In3AlP4 (space group P3m1)
functional: PET-OMAD-S (machine-learned potential)
bulk modulus: 69 GPa